First-principles data

PBE barriers and bonds in kinetic Monte Carlo run on Cu deposited on +2%-strained Cu(100) at 355 K and 0.1 ML/s finished: log₁₀(N_isl/cm⁻²) = 12.69, uncovered seed fraction at 1 ML = 5.16 %
PBE barriers and bonds in kinetic Monte Carlo run on Pd deposited on −2%-strained Pd(100) at 450 K and 0.1 ML/s finished: log₁₀(N_isl/cm⁻²) = 12.24, uncovered seed fraction at 1 ML = 7.15 %
PBE barriers and bonds in kinetic Monte Carlo run on Pd(100) strained by +2% and exposed to Au at a flux of 0.001 ML/s at 325 K finished: log₁₀(N_isl/cm⁻²) = 12.23, uncovered seed fraction at 1 ML = 1.01 %
PBE barriers and bonds in kinetic Monte Carlo run on Cu on Pd(100), at 345 K and 0.001 ML/s finished: log₁₀(N_isl/cm⁻²) = 12.44, uncovered seed fraction at 1 ML = 0.644 %